parallel bilayer SnSe$_2$ with AbC BcA stacking (stacking order: bottom → top, anions: uppercase) was studied in r2SCAN+rVV10 (remark: not checked against measurements), where its vacuum-aligned VBM (top-side vacuum, at fractional distance 0.29 from Γ to M) equals -6.305 eV, its fraction of the VBM probability density in layer 1 from the bottom equals 50 %, its fraction of the VBM probability density in layer 2 from the bottom equals 50 %, its E$_C$(M) − E$_{vac}$,top equals -5.461 eV, its contribution of layer 1 from the bottom to the conduction band minimum equals 50 % and its contribution of layer 2 from the bottom to the conduction band minimum equals 50 %.
Within optB86b-vdW, a parallel bilayer of H-MoTe2 in AbA BcB stacking (at -4% biaxial strain, sites lettered from the bottom, anions in capitals) (remark: not checked against measurements) is found to have a VBM relative to the vacuum level above of -4.706 eV and an E$_C$ − E$_{vac}$,top of -4.038 eV.
a bilayer of PtSSe (S-Pt-Se from the bottom) on H-MoTe2 in AbA CaB stacking (site order bottom to top, uppercase = anion, coherently strained layers) was studied in r2SCAN+rVV10 (remark: not checked against measurements), where its valence-band maximum (VBM) at K vs. vacuum above the slab equals -4.672 eV, its fraction of the VBM probability density in layer 1 from the bottom equals 97 %, its fraction of the VBM probability density in layer 2 from the bottom equals 3 %, its CB edge position (0.73 of the way from the zone centre to K) vs. top vacuum level equals -4.206 eV, its contribution of layer 1 from the bottom to the conduction band minimum equals 4 % and its contribution of layer 2 from the bottom to the conduction band minimum equals 96 %.
an SnS-type monolayer of GeS (at -2% strain along the zigzag axis with the other axis held, relaxed from a polar start) was studied in PBEsol (remark: not checked against measurements), where its VBM relative to the vacuum level above equals -4.421 eV and its E$_C$ − E$_{vac}$,top equals -3.419 eV.
Within optB86b-vdW, the 2D heterojunction of monolayer MoSe$_2$ and polar α-In$_2$Se$_3$-structured monolayer In$_2$S$_3$ (2×2 top layer, 30° interlayer rotation, √3×√3 polar bottom layer strained to fit, its intrinsic dipole pointing to MoSe$_2$ above its fourfold side) (remark: not checked against measurements) is found to have a VBM relative to the vacuum level above of -5.486 eV and an E$_C$ − E$_{vac}$,top of -4.248 eV.
Within rev-vdW-DF2, a MoSe$_2$ multilayer with 3 layers ordered AbA, CaC, AbA from bottom to top (stacking order: bottom → top, anions: uppercase) (remark: not checked against measurements) is found to have a VBM relative to the vacuum level above of -5.300 eV and an E$_C$ − E$_{vac}$,top of -4.282 eV.
Within r2SCAN+rVV10, a bilayer heterojunction with a BN top layer and a polar CuInP$_2$Se$_6$ bottom layer (BN on the polar layer's Cu-free face, √7×√7 on 1×1 cells twisted by 19°, polar layer strained to fit with its dipole pointing away from the interface) (remark: not checked against measurements) is found to have a valence band maximum relative to the vacuum above (at K in the supercell's folded zone) of -6.032 eV, a fraction of the VBM probability density in layer 1 from the bottom of 100 %, a fraction of the VBM probability density in layer 2 from the bottom of 0.00 %, a CBM at Γ of the folded supercell Brillouin zone, referenced to the top vacuum level of -4.891 eV, a contribution of layer 1 from the bottom to the conduction band minimum of 100 % and a contribution of layer 2 from the bottom to the conduction band minimum of 0.00 %.
a 5-layer stack of MoS2 in AbA CaC AcA CaC AcA stacking (stacking order: bottom → top, anions: uppercase) was studied in rev-vdW-DF2 with spin-orbit coupling (remark: not checked against measurements), where its valence band maximum at the Γ point with respect to the top-surface vacuum level equals -5.540 eV, its fraction of the VBM probability density in layer 1 from the bottom equals 11 %, its fraction of the VBM probability density in layer 2 from the bottom equals 32 %, its fraction of the VBM probability density in layer 3 from the bottom equals 34 %, its fraction of the VBM probability density in layer 4 from the bottom equals 19 % and its fraction of the VBM probability density in layer 5 from the bottom equals 4 %.
single-layer GaS on top of polar single-layer α-In$_2$Se$_3$ (2×2 overlayer on a (√3×√3)R30° polar substrate strained to fit, octahedral side up, substrate P↓ (away from GaS)) was studied in rev-vdW-DF2 with spin-orbit coupling (remark: not checked against measurements), where its valence band maximum relative to the vacuum above (at 0.62 of the way from Γ to M in the supercell's folded zone) equals -6.241 eV, its fraction of the VBM probability density in layer 1 from the bottom equals 34 %, its fraction of the VBM probability density in layer 2 from the bottom equals 66 %, its CBM at Γ of the folded supercell Brillouin zone, referenced to the top vacuum level equals -5.716 eV, its contribution of layer 1 from the bottom to the conduction band minimum equals 91 % and its contribution of layer 2 from the bottom to the conduction band minimum equals 9 %.
5-layer WSe$_2$ with AbA BcB AbA BaB AbA stacking (stacking order: bottom → top, anions: uppercase) was studied in rev-vdW-DF2 (remark: not checked against measurements), where its VBM relative to the vacuum level above equals -5.072 eV and its E$_C$ − E$_{vac}$,top equals -4.038 eV.
Within HSE06 on r2SCAN+rVV10 geometries, a 5-layer stack of WS2 in AbA BcB CaC AcA CbC stacking (sites lettered from the bottom, anions in capitals) (remark: not checked against measurements) is found to have a valence band maximum at the Γ point with respect to the top-surface vacuum level of -5.588 eV, a fraction of the VBM probability density in layer 1 from the bottom of 3 %, a fraction of the VBM probability density in layer 2 from the bottom of 18 %, a fraction of the VBM probability density in layer 3 from the bottom of 37 %, a fraction of the VBM probability density in layer 4 from the bottom of 32 % and a fraction of the VBM probability density in layer 5 from the bottom of 10 %.
Within LDA, single-layer HfS$_2$ capped with an oppositely oriented PtS$_2$ monolayer in the AbC AcB arrangement (site order bottom to top, uppercase = anion, coherently strained layers) (remark: not checked against measurements) is found to have a VBM relative to the vacuum level above of -6.298 eV and an E$_C$ − E$_{vac}$,top of -5.539 eV.
a bilayer of WSSe (S-W-Se from the bottom) on WSSe (Se-W-S from the bottom) in AbA BaB stacking (stacking order: bottom → top, anions: uppercase) was studied in rev-vdW-DF2 with spin-orbit coupling (remark: not checked against measurements), where its valence band maximum at the Γ point with respect to the top-surface vacuum level equals -4.765 eV, its fraction of the VBM probability density in layer 1 from the bottom equals 50 %, its fraction of the VBM probability density in layer 2 from the bottom equals 50 %, its CB edge position (0.52 of the way from the zone centre to K) vs. top vacuum level equals -3.710 eV, its contribution of layer 1 from the bottom to the conduction band minimum equals 50 % and its contribution of layer 2 from the bottom to the conduction band minimum equals 50 %.
Within HSE06 on r2SCAN+rVV10 geometries, the AbA-CaC stacking configuration of an R-type WS$_2$-on-MoS$_2$ bilayer (site order bottom to top, uppercase = anion, coherently strained layers) (remark: not checked against measurements) is found to have a valence band maximum at the Γ point with respect to the top-surface vacuum level of -5.801 eV, a fraction of the VBM probability density in layer 1 from the bottom of 40 %, a fraction of the VBM probability density in layer 2 from the bottom of 60 %, a vacuum-aligned CBM at K (top-side vacuum reference) of -4.153 eV, a contribution of layer 1 from the bottom to the conduction band minimum of 100 % and a contribution of layer 2 from the bottom to the conduction band minimum of 0.00 %.
Within r2SCAN+rVV10, a 5-layer stack of BN in Ab Ca Ac Ba Ab stacking (sites lettered from the bottom, anions in capitals) (remark: not checked against measurements) is found to have a highest valence-band energy minus the top-side vacuum energy, at 0.95 of the way from the Γ point to the K point of -6.095 eV, a fraction of the VBM probability density in layer 1 from the bottom of 0.00 %, a fraction of the VBM probability density in layer 2 from the bottom of 0.00 %, a fraction of the VBM probability density in layer 3 from the bottom of 1 %, a fraction of the VBM probability density in layer 4 from the bottom of 38 % and a fraction of the VBM probability density in layer 5 from the bottom of 62 %.
two-layer HfSe$_2$ with antiparallel alignment and atomic planes ordered AbC AcB from bottom to top (ε$_{xx}$ = ε$_{yy}$ = +2%, atomic planes listed from the bottom, A/B/C for anions and a/b/c for cations) was studied in HSE06 on r2SCAN+rVV10 geometries (remark: not checked against measurements), where its valence band maximum at the Γ point with respect to the top-surface vacuum level equals -6.247 eV, its fraction of the VBM probability density in layer 1 from the bottom equals 68 %, its fraction of the VBM probability density in layer 2 from the bottom equals 32 %, its E$_C$(M) − E$_{vac}$,top equals -4.761 eV, its contribution of layer 1 from the bottom to the conduction band minimum equals 23 % and its contribution of layer 2 from the bottom to the conduction band minimum equals 77 %.